Computed values

Compound  Symmetry  Case  Method  Remark  Volume per atom [A^3/atom]
Ba2HfTiRh2P4  C222  -  r2SCAN  -  21.5
SnSiGe2  P3m1  +3% uniaxial strain along [1-100]  r2SCAN  -  25.4
Ga2PSb  R3m  +1.2% strain applied along the [0001] axis  PBEsol  -  24.4
Zn7S2Se2Te3  R3m  -  PET-OMat-S (machine-learned potential)  -  25.1
W2IrCo  I4/mmm  -  r2SCAN  -  13.9
ScAlN2  P4/mmm  at 1.5 GPa  LDA  -  9.6
manganese aluminum  P4/mmm  -  HSE06  doubtful  14.9
RbLi2SbBr6  R-3  -1.6% biaxial strain in the (0001) plane  PBEsol  -  32.7